Calculated properties

[PW91] cubic ordered Si₀.₆₂₅Ge₀.₃₇₅ in P4̄3m: computed band gap = 0.5 eV